Simulation summary

When BeHg5Te6 (Cm) is calculated with SevenNet-l3i5+D3(BJ) (machine-learned potential) (remark: without LO-TO splitting), the highest-frequency Γ mode without LO–TO splitting is 334 cm^-1.
When substitutional carbon on the nitrogen site (site 4 of 8) in NbMo3N4 (niobium molybdenum nitride) (P3m1) (4.17% C) is calculated with hybrid DFT (HSE06), the average DOS within approximately ±0.4 eV of the Fermi level is 0.276 states/eV per atom.
When YRu2CP (Cmcm) is calculated with DFT (r2SCAN), the unit cell dimension a is 3.773 angstrom, the unit cell dimension b is 10.97 angstrom, the cell length c is 7.032 angstrom, the calculated density is 7.620 g/cc, the ⟨dNN⟩ is 2.120 angstrom and the avg. distance from C to its 2 NNs is 1.854 angstrom.
When the (010) facet of Sc3TaNb2C6 (scandium tantalum niobium carbide) (C2/m) (14.3 Å film) is calculated with DFT (r2SCAN), the ⟨dNN⟩ is 2.183 angstrom, the z_max − z_min of the slab's atomic positions is 12.75 angstrom and the minimum interatomic distance is 2.050 angstrom.
We ran MACE-MPA-0 (machine-learned potential) on a neutral nickel-site vacancy in YNi3AlB (yttrium nickel aluminum boride) (P6/mmm) (36-atom cell, from the pure elements) and found that its defect formation enthalpy ΔHf is 2.13 eV.
When Ba4In2Te3Se5 (P1) is calculated with hybrid DFT (HSE06), the average DOS within approximately ±0.4 eV of the Fermi level is 0.051 states/eV per atom.
We ran MS0 on VPdTe4 (vanadium palladium telluride) (Cm) (remark: doubtful: it includes the strain energy of another functional's geometry) and found that its heat of formation is -0.35 eV atom⁻¹.
We ran DFT (r2SCAN) on the (10-10) surface of YScPt (P-62m) (12.2 Å film) and found that its ⟨dNN⟩ is 2.754 angstrom, its z_max − z_min of the slab's atomic positions is 11.07 angstrom and its minimum interatomic distance is 2.532 angstrom.
In the lab, ZnP2 (P21/c) shows a band gap of 1.6 eV (black modification (type 2), single crystal, 2 K, from D exciton series, E perpendicular to c). When β-ZnP2 (P21/c) is calculated with r²SCAN-L, the computed width of the largest electronic gap close to EF is 0.921 eV and the computed E_gap (HOMO-LUMO) is 0.921 eV.
We ran hybrid DFT (HSE06) on a neutral copper-on-nickel antisite defect in Ni-Ag-Cu compound NiAg2Cu4 (I4mm) (35-atom cell) and found that its average DOS within approximately ±0.4 eV of the Fermi level is 0.243 states/eV per atom.
We ran DFT (r2SCAN) on NbWIrO9 (niobium tungsten iridium oxide) (P3) and found that its unit cell dimension a is 5.376 angstrom and its cell length c is 6.636 angstrom.
We ran rev-vdW-DF2 on ZrNbSnS6 (zirconium niobium tin sulfide) (P3m1) and found that its average DOS within approximately ±0.4 eV of the Fermi level is 0.269 states/eV per atom.
When the (11-20) facet of Mg-Sc-Cu-Ga compound MgScCu2Ga2 (P-3m1) (4.2 Å film) is calculated with DFT-LDA, the average DOS within approximately ±0.2 eV of the Fermi level is 0.659 states/eV per atom.
When a neutral magnesium self-interstitial in SrMgPd5P2 (strontium magnesium palladium phosphide) (P4/mmm) (36-atom cell) is calculated with DFT (r2SCAN), the average DOS within approximately ±0.4 eV of the Fermi level is 0.278 states/eV per atom.
We ran DFT (r2SCAN) on the (11-20) surface of FeCo4Ni (P3m1) (6.1 Å film) (remark: doubtful: the cells may differ in a second way, such as a distortion that only some of them made, so their differences needn't come from the stated change) and found that its ⟨dNN⟩ is 2.379 angstrom and its z_max − z_min of the slab's atomic positions is 5.231 angstrom.
We ran DFT-LDA on the (100) facet of Mg-Rh-Al compound Mg2Rh2Al (P4/mbm) (6.3 Å film) (remark: doubtful: it includes the strain energy of another functional's geometry) and found that its surface energy is 2.05 J/m2.
We ran DFT (r2SCAN) on the (10-10) facet of Cs2SrMnBr6 (cesium strontium manganese bromide) (P-3m1) (6.7 Å film) and found that its max. atomic spin moment ms is 4.618 Bohr magnetons.
When a two-dimensional structure of NbNiTe5 (niobium nickel telluride) (Cmcm) (1 layer) is calculated with DFT (r2SCAN), the electron work function is 4.90 eV.
When the (11-20) surface of IrCu3Al6 (P3m1) (8.3 Å film) is calculated with DFT-LDA (remark: doubtful: it includes the strain energy of another functional's geometry), the surface energy is 1.68 J/m2.
When substitutional mercury on the copper site in Sr3Cu2Zn2As4 (strontium copper zinc arsenide) (P-3m1) (1 in 6) is calculated with HSE12, the average DOS within approximately ±0.4 eV of the Fermi level is 0.119 states/eV per atom.
When a neutral aluminum-site vacancy (site 1 of 2) in MgAl4O7 (magnesium aluminum oxide) (C2/c) (48-atom cell, from the pure elements) is calculated with DFT (PBEsol), the defect formation enthalpy ΔHf is 12.44 eV.
When the (11-20) surface of Co3Al4 (R3m) (5.4 Å film) is calculated with hybrid DFT (HSE06), the computed bandgap energy is 0.00 eV.
When the Ti-Mo-Cu compound Ti6MoCu (I4/mmm) is calculated with DFT (r2SCAN), the heat of formation is -0.04 eV atom⁻¹.
We ran DFT-LDA on a neutral platinum-on-silicon antisite defect (next to 4 Mo and 2 Pt) in MoPt2Si3 (molybdenum platinum silicide) (Pmc21) (24-atom cell) and found that its average DOS within approximately ±0.4 eV of the Fermi level is 0.364 states/eV per atom.